Computed values

C (No. 69), atomically thin sheet, layer count 2 by rVV10 → lowest optical phonon at the zone centre (negative if imaginary) -29.13 cm⁻¹
Ga5InAs6 (No. 157) by SevenNet-l3i5 (machine-learned potential) → lowest optical phonon at the zone centre (negative if imaginary) 61.46 cm⁻¹
Al3Pt2Nb (No. 26) by PBE → lowest optical phonon at the zone centre (negative if imaginary) 37.82 cm⁻¹
ZrSiC2 (P63mc) by PBEsol → lowest optical phonon at the zone centre (negative if imaginary) 40.81 cm⁻¹
Ru3NbTa2 (No. 123) by PBE → lowest optical phonon at the zone centre (negative if imaginary) 66.13 cm⁻¹
NiPt3S4 (No. 47) by PBE → lowest optical phonon at the zone centre (negative if imaginary) 50.80 cm⁻¹
ZnCu6 (No. 166) by PET-MAD-S 1.6 (machine-learned potential) → lowest optical phonon at the zone centre (negative if imaginary) 47.82 cm⁻¹
NiCoGeSi (No. 4) by SevenNet-l3i5 (machine-learned potential) → lowest optical phonon at the zone centre (negative if imaginary) 119.4 cm⁻¹
InNi2Sb (No. 31) by SevenNet-0 (machine-learned potential) → lowest optical phonon at the zone centre (negative if imaginary) 49.87 cm⁻¹
Al2GaInSb4 (No. 8) by PBEsol → lowest optical phonon at the zone centre (negative if imaginary) 36.93 cm⁻¹
NbTaN (No. 129) by PET-MAD-S 1.6 (machine-learned potential) → lowest optical phonon at the zone centre (negative if imaginary) 106.1 cm⁻¹
Ti2SO (No. 44) by SevenNet-0+D3(BJ) (machine-learned potential) → lowest optical phonon at the zone centre (negative if imaginary) 88.82 cm⁻¹
KCo2SbAs (I4mm) by SevenNet-0 (machine-learned potential) → lowest optical phonon at the zone centre (negative if imaginary) 77.97 cm⁻¹
In4Te2SeS (No. 6) by MACE-MPA-0+D3(BJ) (machine-learned potential) → lowest optical phonon at the zone centre (negative if imaginary) 37.43 cm⁻¹
Mo2W2Ta (No. 42) by EAM (force field) → lowest optical phonon at the zone centre (negative if imaginary) 71.31 cm⁻¹
W3Ge2Si4 (No. 12) by MACE-MPA-0 (machine-learned potential) → lowest optical phonon at the zone centre (negative if imaginary) 122.5 cm⁻¹
Ag2Mg (No. 71) by PET-OMAD-S (machine-learned potential) → lowest optical phonon at the zone centre (negative if imaginary) 110.7 cm⁻¹
SnSi2Ge3 (No. 44) by PBEsol → lowest optical phonon at the zone centre (negative if imaginary) 61.00 cm⁻¹
TiHf2C3 (No. 164) by PBEsol → lowest optical phonon at the zone centre (negative if imaginary) 128.1 cm⁻¹
PdPtSi2 (No. 11) by PBE → lowest optical phonon at the zone centre (negative if imaginary) 57.56 cm⁻¹
Pb3S2Se (No. 164) by MACE-MPA-0 (machine-learned potential) → lowest optical phonon at the zone centre (negative if imaginary) 27.20 cm⁻¹
Al3In2As5 (No. 160) by PET-OMAD-S (machine-learned potential) → lowest optical phonon at the zone centre (negative if imaginary) 32.52 cm⁻¹
HgZn4S5 (R3m) by SevenNet-0 (machine-learned potential) → lowest optical phonon at the zone centre (negative if imaginary) 31.39 cm⁻¹
TiPdSi2 (P21/m) by PBEsol → lowest optical phonon at the zone centre (negative if imaginary) 89.48 cm⁻¹
Hf2PS2Cl (Pm) by SevenNet-l3i5+D3(BJ) (machine-learned potential) → lowest optical phonon at the zone centre (negative if imaginary) 68.89 cm⁻¹
GaK3P2 (No. 15) by PET-OMat-S (machine-learned potential) → lowest optical phonon at the zone centre (negative if imaginary) 26.17 cm⁻¹
Mg3Sn (P63/mmc) by PBEsol → lowest optical phonon at the zone centre (negative if imaginary) 80.26 cm⁻¹
TiHfGeSi3 (No. 5) by MACE-MPA-0 (machine-learned potential) → lowest optical phonon at the zone centre (negative if imaginary) 109.2 cm⁻¹
Cd4S2SeTe (No. 8) by Stillinger-Weber (force field) → lowest optical phonon at the zone centre (negative if imaginary) 70.00 cm⁻¹
RuNiGeSi (P21) by SevenNet-l3i5 (machine-learned potential) → lowest optical phonon at the zone centre (negative if imaginary) 102.2 cm⁻¹
Ni3Ge2 (No. 187) by PET-OMat-S (machine-learned potential) → lowest optical phonon at the zone centre (negative if imaginary) 94.59 cm⁻¹
CoNiCu (P3m1) by PET-OMat-S (machine-learned potential) → lowest optical phonon at the zone centre (negative if imaginary) 108.2 cm⁻¹